r²SCAN run on Sr2TmSbO6 [P21/c], (010) surface, ending in O over O and SrO (remark: 4f levels left out) finished: E_SS − E_V (filled surface states) = 0.80 eV, bulk CBM minus lowest unoccupied surface-state energy = 1.22 eV, directionally averaged tensile surface stress = 0.7 N/m
r²SCAN run on B6Ba7NbO18(10-10) slab [R-3, #148], top layer 2 O, then BaB2O finished: E_SS − E_V (filled surface states) = 0.29 eV, bulk CBM minus lowest unoccupied surface-state energy = 0.17 eV, directionally averaged tensile surface stress = 0.4 N/m
r²SCAN run on IrSb2 [P21/c], (010) surface, ending in Sb over Ir finished: E_SS − E_V (filled surface states) = 0.23 eV, bulk CBM minus lowest unoccupied surface-state energy = 0.21 eV, directionally averaged tensile surface stress = 0.2 N/m
r²SCAN run on X2-Lu2SiO5 [C2/c], (10-1) surface, ending in O over O and Lu finished: E_SS − E_V (filled surface states) = 0.33 eV, bulk CBM minus lowest unoccupied surface-state energy = 0.11 eV, directionally averaged tensile surface stress = 0.8 N/m
r²SCAN run on BHO4Zn2(001) slab [P2_1, #4], top layer H, then O finished: E_SS − E_V (filled surface states) = 0.11 eV, directionally averaged tensile surface stress = -0.3 N/m
r²SCAN run on CdIn2S4(110) slab [Fd-3m, #227], top layer half a plane of S, then half a plane of In, half a plane of S and CdInS2 finished: E_SS − E_V (filled surface states) = 0.61 eV, directionally averaged tensile surface stress = 0.0 N/m
r2SCAN+U run on beta-MnO2 [P42/mnm], (100) surface, ending in O over Mn finished: E_SS − E_V (filled surface states) = 0.19 eV, directionally averaged tensile surface stress = 1.6 N/m
r²SCAN run on scheelite-type BaWO4 [I41/a], (001) surface, ending in 2 O over BaW finished: E_SS − E_V (filled surface states) = 0.11 eV, directionally averaged tensile surface stress = 0.8 N/m
r²SCAN run on BaCoLa2S5(101) slab [I4/mcm, #140], top layer half a plane of S, then La finished: E_SS − E_V (filled surface states) = 0.37 eV, directionally averaged tensile surface stress = 0.4 N/m
r²SCAN run on calciborite (B2CaO4) [Pccn, #56], (100) facet, top layer CaO (out of CaO3), then B, 2 O (out of CaO3), B2O2 and CaO3 (remark: The electron affinity lies outside the usual range, so it may be wrong) finished: E_SS − E_V (filled surface states) = 0.35 eV, directionally averaged tensile surface stress = 0.4 N/m
r²SCAN run on AlB6BiO18Sr6(3-2-12) slab [R-3, #148], top layer half a plane of O, then O, half a plane of O and O finished: E_SS − E_V (filled surface states) = 0.66 eV, bulk CBM minus lowest unoccupied surface-state energy = 0.33 eV, directionally averaged tensile surface stress = -0.2 N/m
r²SCAN run on LaAgW2O8 [C2/m], (010) surface, ending in La over 2 O and W finished: E_SS − E_V (filled surface states) = 0.30 eV, directionally averaged tensile surface stress = -0.1 N/m
r2SCAN+rVV10 run on Cd(H2PO3)2·H2O(010) slab [P-1, #2], top layer H, then O finished: E_SS − E_V (filled surface states) = 0.30 eV, bulk CBM minus lowest unoccupied surface-state energy = 0.18 eV, directionally averaged tensile surface stress = 0.6 N/m
r²SCAN run on CsSb(PO4)2 [P-3], (10-11) surface, ending in half a plane of Cs over O finished: E_SS − E_V (filled surface states) = 0.57 eV, bulk CBM minus lowest unoccupied surface-state energy = 0.15 eV, directionally averaged tensile surface stress = 0.9 N/m
r²SCAN run on Ba3O5Si(101) slab [I4/mcm, #140], top layer half a plane of O, then O and Ba finished: E_SS − E_V (filled surface states) = 0.10 eV, bulk CBM minus lowest unoccupied surface-state energy = 0.93 eV, directionally averaged tensile surface stress = 0.4 N/m
r²SCAN run on ATO-type AlO4P(10-10) slab, top layer O (out of 4 O), then AlPO, O, 3 O (out of 4 O) and AlPO3 finished: E_SS − E_V (filled surface states) = 3.10 eV, bulk CBM minus lowest unoccupied surface-state energy = 0.67 eV, directionally averaged tensile surface stress = 0.2 N/m
r²SCAN run on AsBaO6V(010) slab [P2_1/c, #14], top layer O, then Ba finished: E_SS − E_V (filled surface states) = 0.39 eV, directionally averaged tensile surface stress = 0.5 N/m
r2SCAN+U run on double perovskite CoFeLa2O6(10-11) slab [R-3, #148], top layer half a plane of Co, then O finished: E_SS − E_V (filled surface states) = 0.20 eV, bulk CBM minus lowest unoccupied surface-state energy = 1.18 eV, directionally averaged tensile surface stress = -1.0 N/m
r²SCAN run on Sc6IrO12 [R-3], (0001) surface, ending in 3 O over 3 O and 3 Sc finished: E_SS − E_V (filled surface states) = 0.14 eV, directionally averaged tensile surface stress = 2.9 N/m
r²SCAN run on O3TaZn(001) slab [P-1, #2], top layer O, then TaO finished: E_SS − E_V (filled surface states) = 0.49 eV, directionally averaged tensile surface stress = 3.8 N/m
r²SCAN run on ordered Mg0.5Zn0.5O(102) slab [I-42d, #122], top layer MgZnO2, then MgZnO2 finished: E_SS − E_V (filled surface states) = 0.25 eV, directionally averaged tensile surface stress = -0.8 N/m
r²SCAN run on Li5NBr2 [Immm], (100) surface, ending in Li5NBr2 over Li5NBr2 finished: E_SS − E_V (filled surface states) = 0.55 eV, bulk CBM minus lowest unoccupied surface-state energy = 0.22 eV, directionally averaged tensile surface stress = 0.3 N/m
r²SCAN run on Sr5W3O14 [Cc], (001) surface, ending in Sr over Sr and O finished: E_SS − E_V (filled surface states) = 0.31 eV, directionally averaged tensile surface stress = -1.4 N/m
r2SCAN+U run on RbMnF4·H2O(101) slab [C2/c, #15], top layer H (out of FH), then Rb, F (out of FH) and O finished: E_SS − E_V (filled surface states) = 0.12 eV, directionally averaged tensile surface stress = -0.2 N/m